r2SCAN + spin-orbit coupling predicts that Hg2ZnTe3 (Cc, no. 9) (remark: The undoped crystal's own electrons and holes change the coefficient by 10 μV/K or more up to 10¹⁹ per cm³ at 300 K, up to 10¹⁹ at 600 K and up to 10²⁰ at 900 K, and the second set's often at heavier doping and lower temperature too. Those values, of which some even have their sign reversed, hang on the gap, and on giving electrons and holes the same relaxation time. r2SCAN usually makes a gap too narrow. HSE06 gives these bands a gap of 0.38 eV) has a zero-doping Seebeck coefficient at 300 K in the third most conductive principal direction of -70 μV/K, a zero-doping Seebeck coefficient at 600 K in the third most conductive principal direction of -67 μV/K and a zero-doping Seebeck coefficient at 900 K in the third most conductive principal direction of -63 μV/K. r2SCAN + spin-orbit coupling gives CuAu-ordered Ga0.5Al0.5As (P-4m2, no. 115) a Seebeck coefficient along a at zero doping and T = 900 K of -407 μV/K and a Seebeck coefficient along c at zero doping and T = 900 K of -344 μV/K. HSE06 + spin-orbit coupling gives Zr2Ni2AlBi (I-42d, no. 122) a S (undoped, 600 K) of -350 μV/K and a S (undoped, 900 K) of -278 μV/K. r2SCAN + spin-orbit coupling predicts that Sr2CrN3 (P-1) (remark: The undoped crystal's own electrons and holes change the coefficient by 10 μV/K or more up to 10¹⁸ per cm³ at 600 K and up to 10¹⁹ at 900 K, and the second set's often at heavier doping and lower temperature too. Those values, of which some even have their sign reversed, hang on the gap, and on giving electrons and holes the same relaxation time. r2SCAN usually makes a gap too narrow. HSE06 gives these bands a gap of 1.94 eV) has a S (undoped, 600 K) of -494 μV/K and a S (undoped, 900 K) of -391 μV/K. r2SCAN + spin-orbit coupling gives tetragonal Ru2Si3 (P-4c2, no. 116) (remark: The undoped crystal's own electrons and holes change the coefficient by 10 μV/K or more up to 10¹⁸ per cm³ at 600 K and up to 10¹⁹ at 900 K, and the second set's often at heavier doping and lower temperature too. Those values hang on the gap, and on giving electrons and holes the same relaxation time. HSE06 gives these bands a gap of 0.87 eV) a Seebeck coefficient along a at zero doping and T = 300 K of 103 μV/K, a Seebeck coefficient along a at zero doping and T = 600 K of -15 μV/K, a Seebeck coefficient along a at zero doping and T = 900 K of -66 μV/K, a Seebeck coefficient along c at zero doping and T = 300 K of 856 μV/K, a Seebeck coefficient along c at zero doping and T = 600 K of 478 μV/K and a Seebeck coefficient along c at zero doping and T = 900 K of 347 μV/K. HSE06 + spin-orbit coupling gives ordered Mg0.4Cd0.6Te0.2S0.8 (I-4m2, no. 119) a S (undoped, 900 K) of -451 μV/K. r2SCAN + spin-orbit coupling predicts that OsSi2 (C2/m) (remark: The undoped crystal's own electrons and holes change the coefficient by 10 μV/K or more up to 10²⁰ per cm³ at 300 K, up to 10²⁰ at 600 K and up to 10²¹ at 900 K, and the second set's often at heavier doping and lower temperature too. Those values hang on the overlap, and on giving electrons and holes the same relaxation time. HSE06 gives these bands a gap of 0.24 eV) has a S (undoped, 300 K) of 42 μV/K, a S (undoped, 600 K) of 42 μV/K and a S (undoped, 900 K) of 39 μV/K. r2SCAN + spin-orbit coupling predicts that Cu2HgSiSeS3 (Cm, no. 8) (remark: The undoped crystal's own electrons and holes change the coefficient by 10 μV/K or more up to 10¹⁸ per cm³ at 600 K and up to 10¹⁹ at 900 K, and the second set's often at heavier doping and lower temperature too. Those values, of which some even have their sign reversed, hang on the gap, and on giving electrons and holes the same relaxation time. r2SCAN usually makes a gap too narrow. HSE06 gives these bands a gap of 1.39 eV) has a S (undoped, 300 K) of -641 μV/K, a S (undoped, 600 K) of -316 μV/K and a S (undoped, 900 K) of -223 μV/K.